DFT results

Pd$_{3}$In$_{2}$Sb, thin film exposing the (110) face, thickness ≈ 12 Å, indices referred to the ordered cell, Tl substituted for the outermost In
functional: MS-PBEl
density of states N(E) averaged over approximately E$_{F}$ ± 0.2 eV: 0.451 states/eV per atom

CrIr$_{3}$ (Pm$\bar{3}$m), (311) surface, slab thickness = 6.8 Å
functional: r²SCAN
E$_{surf}$: 3.2 J m-2

Ti$_{2}$Sn (P6$_{3}$/mmc), Au dopant on a Sn site, site fraction 1/12
functional: PBEsol
remark: doubtful
substitutional energy: 0.4 eV

V3SiC (Pnma), neutral Si vacancy, 40-atom cell
functional: r²SCAN
density of states N(E) averaged over approximately E$_{F}$ ± 0.4 eV: 0.628 states/eV per atom

HfSnGe$_{2}$O$_{8}$ (Cmmm)
functional: SevenNet-0 (machine-learned potential)
remark: without LO-TO splitting
maximum zone-center phonon frequency (no LO-TO splitting): 779 1/cm

SnSi$_{6}$C$_{2}$Ge$_{5}$ (P1), P dopant on a Ge site (site 1 of 5), site fraction 1/10
functional: r²SCAN
a-axis lattice constant: 3.743 Å
lattice constant b: 6.466 Å
c-axis length: 10.99 Å
mean dopant-site bond length (CN = 4): 2.334 Å
relative change in volume per atom: -0.889 %

ordered Sn$_{0.125}$Ge$_{0.75}$Si$_{0.125}$ (I$\bar{4}$)
functional: HSE06
ΔH$_{f}$: 0.0 eV/atom

Zr2MoGe2 (P4/mbm), (100) surface, 10.2 Å film
functional: PBEsol
E$_{surf}$: 2.4 J m-2

WRu5Al4 (P4/mmm)
functional: MACE-MPA-0 (machine-learned potential)
average volume per atom: 14 Å3/atom

CoNi$_{2}$Zn (I4/mmm), Pt dopant on a Co site, site fraction 1/8
functional: r²SCAN
density of states N(E) averaged over approximately E$_{F}$ ± 0.4 eV: 0.720 states/eV per atom
spin polarisation in the vicinity of the Fermi level: -58.95 %
maximum site-projected spin moment: 2.038 Bohr magnetons

Hf$_{5}$Fe$_{4}$Al (P4/mmm)
functional: HSE06
remark: doubtful: it includes the strain energy of another functional's geometry
ΔH$_{f}$: 0.0 eV/atom

HfPTe (Immm), (100) surface, 10.8 Å film
functional: r²SCAN
electron affinity (EA): 4.5 eV

HfRhCuZn (F$\bar{4}$3m), Nb dopant on a Hf site, site fraction 1/8
functional: PBEsol
substitutional energy: 0.9 eV

FeNi$_{6}$Al (P4/mmm)
functional: r²SCAN
density of states N(E) averaged over approximately E$_{F}$ ± 0.4 eV: 0.545 states/eV per atom
spin polarisation in the vicinity of the Fermi level: -46.67 %
maximum site-projected spin moment: 3.140 Bohr magnetons

Ca$_{2}$Zn$_{2}$In (P4/mbm), neutral Ca vacancy, simulation box of 30 atoms
functional: r2SCAN+D4
density of states N(E) averaged over approximately E$_{F}$ ± 0.4 eV: 0.525 states/eV per atom

HfPt$_{2}$Au (P4/mmm), (110) surface, slab thickness = 4.9 Å
functional: LDA
remark: doubtful
work function φ: 5.0 eV

TaMoCN (P3m1), neutral C-on-N antisite (next to 6 Ta), 32-atom simulation cell, with respect to the elemental phases
functional: r²SCAN
E$_{form}$: 1.9 eV

L12 AuCu$_{3}$
functional: r2SCAN-L
density of states N(E) averaged over approximately E$_{F}$ ± 0.4 eV: 0.290 states/eV per atom

Sr$_{3}$Al$_{2}$P$_{4}$ (C2/c), Se dopant on a P site (site 1 of 2), site fraction 1/16
functional: HSE06
computed widest gap in the density of states around E$_{F}$: 1.998 eV
computed occupied-unoccupied gap: 0.000 eV

Ca$_{3}$Ir$_{2}$B (C2/c), neutral Ca vacancy (3-fold site), simulation box of 24 atoms
functional: HISS
density of states N(E) averaged over approximately E$_{F}$ ± 0.4 eV: 0.321 states/eV per atom

Hf$_{2}$MnRh (P4/mmm)
functional: r2SCAN+rVV10
density of states N(E) averaged over approximately E$_{F}$ ± 0.4 eV: 0.341 states/eV per atom

tetragonal MoO$_{2}$
functional: PBEsol+DMFT
long-time d-shell moment in the paramagnet (maximum over sites): 1.637 Bohr magnetons
max. d-shell μ$_{inst}$: 2.125 Bohr magnetons

La2Ni2SbP (P-6m2), Cu substituting for Ni (next to 3 Sb), 1 in 8
functional: r²SCAN
substitutional energy: 0.2 eV

ZrSn2TeSSe4 (Cm, #8)
functional: r2SCAN+D3(BJ)
calculated density: 5.508 g/cc
nearest-neighbor distance averaged over all atoms: 2.654 Å
a-axis lattice constant: 14.46 Å
lattice constant b: 3.765 Å
c-axis length: 9.227 Å
cell angle beta (conventional cell): 105.2 °